DFT results

compound & symmetry & functional & result \\
\hline
Cs2CaZnF6 & P-3m1, #164 & r2SCAN shifted to the HSE06 gap & threshold energy for direct absorption of 1 per micrometer 8.39 eV; theoretical onset energy in excess of the band gap Eg 1.01 eV; threshold energy for direct absorption of 10 per micrometer 9.10 eV; α_direct at λ = 589 nm 0.00 per μm; limiting efficiency of a 0.5-micrometre-thick solar cell based on the direct absorption spectrum 0.0 % \\
Sc2Sn3Bi & I4_1/amd, #141 & r²SCAN & heat of formation -0.44 eV atom⁻¹ \\
FrYSe2 & R-3m, #166 & r2SCAN+rVV10 & average electron effective mass 0.46 m_e \\
MnPdAu2 & P4/mmm, #123 & r²SCAN & optical dielectric constant (real part, 633 nm) -3.9; imaginary part of the dielectric function at 633 nm 18 \\